DFT results

Calculations on C11H17ClO2 (space group P-1) with r²SCAN+rVV10 yield a mean electron effective mass of 4.00 m_e.